Calculated properties

[r2SCAN] am-InGaZnO₄, O atom (bonded to 2 In and 1 Ga; 2.60 Å from the defect) at an O vacancy holding two H (charge 0; as two H on metals; the missing O was bonded to 2 In and 1 Ga; nearest metals In at 2.0 Å, Ga at 2.0 Å, In at 2.9 Å, Ga at 3.6 Å and Ga at 3.9 Å) (remark: not checked against measurements; a learned potential made the glass; includes a lasting rearrangement of the glass; with the core hole its sign may differ): initial-state O 1s core-level binding energy shift relative to the O average in the defect-free film = -0.41 eV, initial-state O 1s core-level shift (CLS) from the same atom's binding energy in the pristine structure = -0.11 eV